DFT results

Formula & Space group & Theory & Average volume per atom [A^3/atom] \\
\hline
AgCl$_7$Ta & P$\bar{1}$ & r2SCAN+rVV10 & 27.1 \\